## bare Cu(111) surface, reaction Al(iBu)3 → C12H26Al* + H* (by C-H scission; Al(iBu)3 = triisobutylaluminium) at a full inhibitor layer of aniline (bound by aniline → C6H6N* + ½ H2; 5.4 per nm²), less one molecule per cell,, slab cell with a surface area of 1.48 nm²
optB88-vdW//r²SCAN+rVV10 results
remark: not checked against measurements
transition-state energy relative to the separated reactants: 0.95 eV
barrier height measured from the adsorbed state: 1.91 eV
change in transition-state energy due to the inhibitor (inhibited − uninhibited, most favorable site on each): 1.57 eV
adsorbed-product state energy with respect to the isolated reactants: 0.55 eV

## bare Ru(0001) surface, reaction Ru(tmm)(CO)3 → C7H5O3Ru* + H* (by C-H scission; Ru(tmm)(CO)3 = tricarbonyl(trimethylenemethane)ruthenium) at a full inhibitor layer of acetone (bound by acetone → C3H5O* + ½ H2; 4.4 per nm²), slab cell with a surface area of 1.57 nm²
r²SCAN+rVV10 results
remark: not checked against measurements; an unconfirmed saddle; the inhibitors move aside, over an unknown barrier
transition-state energy relative to the separated reactants: 0.71 eV
barrier height measured from the adsorbed state: 1.44 eV
change in transition-state energy due to the inhibitor (inhibited − uninhibited, most favorable site on each): 4.35 eV

## bare TiN(100), reaction [C9H15N2]* + Ru(tmm)(CO)3 → [C9H15N2]Ru(tmm)(CO)2* + CO (Ru(tmm)(CO)3 = tricarbonyl(trimethylenemethane)ruthenium) at a full inhibitor layer of 1,3-diisopropylimidazol-2-ylidene (bound by IiPr → C9H15N2* + ½ H2; 1.7 per nm²), less one molecule per cell,, 1.78 nm² cell
rev-vdW-DF2//r²SCAN+rVV10 results
remark: not checked against measurements; a lower path may exist; from a constrained structure, not a true saddle; other bonds change too; the true top may be higher
transition-state energy relative to the separated reactants: 1.94 eV
barrier height measured from the adsorbed state: 2.92 eV

## bare W(110) surface, reaction Ta(NtBu)(NMe2)3 → C10H26N4Ta* + H* (by C-H scission; Ta(NtBu)(NMe2)3 = (tert-butylimido)tris(dimethylamido)tantalum) at a full inhibitor layer of aniline (bound by aniline → C6H6N* + ½ H2; 2.7 per nm²), slab cell with a surface area of 1.48 nm²
rev-vdW-DF2//r²SCAN+rVV10 results
remark: not checked against measurements; an unconfirmed saddle; the inhibitors move aside, over an unknown barrier
transition-state energy relative to the separated reactants: 0.40 eV
barrier height measured from the adsorbed state: 1.24 eV
change in transition-state energy due to the inhibitor (inhibited − uninhibited, most favorable site on each): 3.78 eV

## amorphous HfO2 with 6.7 OH/nm², reaction [C8H11O2Si]* + HfCp(NMe2)3 → NMe2* + [C8H11O2Si]Hf(C5H5)(NMe2)2* (HfCp(NMe2)3 = (cyclopentadienyl)tris(dimethylamido)hafnium) at a full inhibitor layer of trimethoxy(phenyl)silane (bound by SiPh(OMe)3 + H* → SiC8H11O2* + CH4O; 2.5 per nm²), slab cell with a surface area of 1.19 nm²
ωB97M-V//r²SCAN+rVV10 results
remark: not checked against measurements; from a constrained structure, not a true saddle; one patch of a glass that a learned potential made
transition-state energy relative to the separated reactants: 2.86 eV
barrier height measured from the adsorbed state: 3.77 eV

## methylated amorphous SiO2 (a model of SiOCH), with 2.8 Si-CH3 and 1.4 OH per nm², reaction O-[C3H9Si]* + Cu(hfac)2 → O-Cu(hfac)* + [C3H9Si]hfac (Cu(hfac)2 = bis(hexafluoroacetylacetonato)copper) at a full inhibitor layer of (dimethylamino)trimethylsilane (bound by SiMe3(NMe2) + H* → SiC3H9* + C2H7N; 0.7 per nm²), 1.45 nm² cell
ωB97M-V//r²SCAN+rVV10 results
remark: not checked against measurements; an unconfirmed saddle; one patch of a glass that a learned potential made; the slab may have a lower form
transition-state energy relative to the separated reactants: 0.85 eV